With transition-state theory on rev-vdW-DF2//r2SCAN+rVV10 (no better than guessing on published processes), we obtain for the initial uptake of bis(cyclopentadienyl)ruthenium after the inhibitor butanal (100 Pa; a layer with a one-molecule gap in each cell wherever it stays) on pristine TiN(100) compared to amorphous Si3N4 bearing NH2 (4.3 nm⁻²) and NH (4.3 nm⁻²) (precursor supplied at 10 Pa) (remark: this method missed its lab check on sticking probabilities; first steps on ideal surfaces, not a film's selectivity; one patch of a glass that a learned potential made; the limits are for a further step that takes 1 s or no time; the slab has a lower form; this approach missed its lab check on selectivity; uptake on TiN(100) is rough) a log₁₀ of uptake rate on TiN(100) over Si3N4 (lower limit, 150 °C) of -16.6, a log₁₀ of uptake rate on TiN(100) over Si3N4 (lower limit, 250 °C) of -13.3, a log₁₀ of uptake rate on TiN(100) over Si3N4 (lower limit, 350 °C) of -12.3, an upper end of the estimated range of log10 of the TiN(100)-to-Si3N4 uptake rate ratio at 150 °C of -12.9, an upper end of the estimated range of log10 of the TiN(100)-to-Si3N4 uptake rate ratio at 250 °C of -10.1 and an upper end of the estimated range of log10 of the TiN(100)-to-Si3N4 uptake rate ratio at 350 °C of -8.3.